Co (Fm-3m), step along [011] on the (100) surface, unreconstructed, one layer high, from the vicinal (5 -1 1) surface with terraces 6.1 Å wide by LDA on rescaled PBEsol geometries (remark: the same calculation in r2SCAN+rVV10 missed its lab check) -> formation energy per step-edge period 225 meV, step formation energy β per unit length 92.7 meV/Å
W (Im-3m, #229), [010] step on the (100) surface, obtained from the unreconstructed stepped (701) surface with single-layer steps and 11.1 Å terraces by r2SCAN+rVV10 on rescaled PBEsol geometries (remark: this method missed its lab check; not converged with the slab's thickness or the k-mesh; the unreconstructed terrace may be unstable against steps) -> formation energy per step-edge period -112 meV, step formation energy β per unit length -35.2 meV/Å
Pt (Fm-3m, #225), [010] step on the (100) surface, obtained from the unreconstructed stepped (401) surface with single-layer steps and 7.8 Å terraces by GGA-PBEsol (remark: the same calculation in r2SCAN+rVV10 missed its lab check) -> formation energy per step-edge period 258 meV, step formation energy β per unit length 65.9 meV/Å
NiSi2, non-close-packed step running along [11-2] on the (111) surface, CaF2-type, unreconstructed vicinal (597), 13.3 Å wide terraces terminated by a complete Si-Ni-Si trilayer, stoichiometric monolayer-high step, lowest-energy edge (PBEsol, midpoint of the chemical potential range), least coordinated atom Si (CN = 5) by GGA-PBEsol (remark: the same calculation in r2SCAN+rVV10 missed its lab check) -> formation energy per step-edge period 1109 meV, step formation energy β per unit length 168.0 meV/Å